First-principles data

formula & space group & system & method & remark & E$_{form}$ [eV] \\
\hline
Ga$_{3}$InAu$_{4}$Sr$_{2}$ & P-4m2 & neutral strontium-site vacancy, 30-atom host supercell, chemical potentials taken from the elemental phases & r²SCAN & - & 3.47 \\
GaScMg & P31m & neutral gallium-site vacancy (next to 6 Mg and 3 Sc), 27-atom host supercell, chemical potentials taken from the elemental phases & r²SCAN & - & 2.03 \\
Al$_{5}$InAs$_{6}$ & C2 & neutral interstitial arsenic, 48-atom host supercell, chemical potentials taken from the elemental phases & PBEsol+D3(BJ) & doubtful: it includes the strain energy of another functional's geometry & 2.63 \\
BiLaRb$_{2}$S$_{4}$ & P2/m & neutral bismuth on the lanthanum site, 32-atom host supercell, chemical potentials taken from the elemental phases & WC & doubtful: it includes the strain energy of another functional's geometry & 4.44 \\
Zn$_{3}$Ti$_{2}$Hf & P4/mmm & neutral zinc on the titanium site, 24-atom host supercell, chemical potentials taken from the elemental phases & PET-OMat-S (machine-learned potential) & - & 0.36 \\
NbHf$_{2}$TiC$_{4}$ & P2/m & neutral niobium-site vacancy, 32-atom host supercell, chemical potentials taken from the elemental phases & HSE & doubtful: it includes the strain energy of another functional's geometry & 9.01 \\
NbNi4Al5 & P4/mmm & neutral Ni vacancy (site 1 of 2), 40-atom cell, from the pure elements & r²SCAN & - & 1.17 \\
Hg$_{3}$CdTe$_{4}$ & R3m & neutral mercury-site vacancy (site 1 of 3), 32-atom host supercell, chemical potentials taken from the elemental phases & PET-MAD-S 1.6+D3(BJ) (machine-learned potential) & - & 1.49 \\
GeSi$_{2}$ & I4$_{1}$/amd & neutral germanium-site vacancy, 30-site supercell, μ_Ge at the Ge-rich limit & HSE & doubtful: it includes the strain energy of another functional's geometry & 4.28 \\
Mg6ZnGa & C2/m & neutral Mg-on-Zn antisite, 32-atom cell, from the pure elements & PET-OMat-S (machine-learned potential) & - & 0.12 \\
Pd$_{6}$Ba$_{2}$BSb & C2/m & neutral barium-site vacancy, 30-atom host supercell, chemical potentials taken from the elemental phases & MACE-MPA-0 (machine-learned potential) & - & 3.10 \\
Zr$_{3}$Hf$_{5}$N$_{2}$ & C2/c & neutral hafnium-site vacancy (12-fold site), 40-atom host supercell, chemical potentials taken from the elemental phases & HSE & doubtful: it includes the strain energy of another functional's geometry & 2.53 \\
PdHfSi & Pnma & neutral interstitial palladium, 24-atom host supercell, chemical potentials taken from the elemental phases & GGA-PBEsol & - & 4.44 \\
AlPd$_{6}$Ba$_{2}$B & C2/m & neutral barium-site vacancy, 30-atom host supercell, chemical potentials taken from the elemental phases & PET-MAD-S 1.6 (machine-learned potential) & - & 3.75 \\
Nb4InGaC2 & P-6m2 & neutral C vacancy, 32-atom cell, from the pure elements & MACE-MPA-0 (machine-learned potential) & - & 2.43 \\
ZrHf$_{4}$S$_{9}$Te & P3m1 & neutral hafnium-site vacancy (site 1 of 4), 45-atom host supercell, chemical potentials taken from the elemental phases & rMS-RPBEl & doubtful: it includes the strain energy of another functional's geometry & 4.14 \\
AuSn4Sb3 & Pmn21 & neutral Sn vacancy (site 2 of 3), 32-atom cell, from the pure elements & HSE & doubtful: it includes the strain energy of another functional's geometry & 1.28 \\
In$_{2}$Ag$_{5}$Au & Pbam & neutral gold-site vacancy, 32-atom host supercell, chemical potentials taken from the elemental phases & r²SCAN+D3(BJ)-ATM & - & 0.89 \\
PtTiSi & Pnma & neutral silicon on the platinum site, 24-atom host supercell, chemical potentials taken from the elemental phases & GGA-PBEsol & - & 2.07 \\
CuMgCa & Pbcm & neutral argon interstitial defect, 24-atom host supercell, chemical potentials taken from the elemental phases & HSE & doubtful: it includes the strain energy of another functional's geometry & 3.58 \\
CuRh$_{9}$Ti$_{2}$ & P4/mmm & neutral copper-site vacancy, 48-atom host supercell, chemical potentials taken from the elemental phases & HSE & doubtful: it includes the strain energy of another functional's geometry & 1.68 \\
In$_{2}$Hf & P4/mmm & neutral hafnium-site vacancy, 24-site supercell, μ_Hf at the Hf-rich limit & HSE & doubtful: it includes the strain energy of another functional's geometry & 1.46 \\
Ru$_{3}$Ti$_{2}$Sc & P4/mmm & neutral titanium on the ruthenium site (next to 6 Ru, 4 Sc and 4 Ti), 54-atom host supercell, chemical potentials taken from the elemental phases & MACE-MPA-0 (machine-learned potential) & - & 1.88 \\
CuNi$_{3}$Co$_{2}$ & P-3m1 & neutral nickel-site vacancy, 36-atom host supercell, chemical potentials taken from the elemental phases & GGA-PBEsol & - & 1.69 \\
ZrPd4Zn5 & P4/mmm & neutral Pd vacancy (next to 5 Pd, 8 Zn and 1 Zr), 40-atom cell, from the pure elements & DFT-LDA & doubtful: it includes the strain energy of another functional's geometry & 2.13 \\
Mo$_{5}$WTa & I4mm & neutral molybdenum-site vacancy (site 4 of 5), 35-atom host supercell, chemical potentials taken from the elemental phases & SG4 & doubtful: it includes the strain energy of another functional's geometry & 4.13 \\
AlCu$_{5}$Ag$_{6}$ & Amm2 & neutral copper-site vacancy (next to 4 Ag, 2 Al and 6 Cu), 36-atom host supercell, chemical potentials taken from the elemental phases & HSE & doubtful: it includes the strain energy of another functional's geometry & 0.80 \\
Al$_{4}$GaAs$_{2}$Sb$_{3}$ & P1 & neutral oxygen interstitial defect, 40-atom host supercell, chemical potentials taken from the elemental phases & r²SCAN & - & -1.47 \\
CuAu$_{2}$Ta & P4/mmm & neutral gold on the tantalum site, 32-atom host supercell, chemical potentials taken from the elemental phases & BEEF-vdW & doubtful: it includes the strain energy of another functional's geometry & 0.68 \\
MoZr$_{2}$Mg & P4/mmm & neutral hydrogen interstitial defect, 32-atom host supercell, chemical potentials taken from the elemental phases & r²SCAN+SOC & doubtful: it includes the strain energy of another functional's geometry & -0.53 \\
La2Cu2GeSn & P-6m2 & neutral Sn-on-Ge antisite, 24-atom cell, from the pure elements & r²SCAN & - & 0.20 \\
CuCo$_{4}$Ti & F-43m & neutral titanium on the copper site, 24-atom host supercell, chemical potentials taken from the elemental phases & r²SCAN & doubtful & -1.14 \\